First-principles data

SrGeO3 (strontium metagermanate) (Pm-3m)
functional: DFT-r2SCAN
isotropic Poisson's ratio: 0.213
elastic constant C11: 336 GPa
elastic constant C12: 120 GPa
elastic constant C13: 120 GPa
elastic constant C33: 336 GPa
elastic constant C44: 159 GPa

SmTe (samarium(II) telluride) (Fm-3m)
functional: DFT-r2SCAN
remark: for a trivalent lanthanide
isotropic Poisson's ratio: 0.332
elastic constant C12: 14.7 GPa
elastic constant C13: 14.7 GPa

alpha-diarsenic tritelluride (C2/m)
functional: DFT-r2SCAN
isotropic Poisson's ratio: 0.217
elastic constant C11: 24.0 GPa
elastic constant C12: 5.4 GPa
elastic constant C13: 4.1 GPa
elastic constant C33: 32.9 GPa
elastic constant C44: 27.2 GPa

PbAlO(BO3) (Pnma)
functional: DFT-r2SCAN
isotropic Poisson's ratio: 0.244
elastic constant C11: 86.6 GPa
elastic constant C12: 37.4 GPa
elastic constant C13: 85.1 GPa
elastic constant C33: 152 GPa
elastic constant C44: 93.5 GPa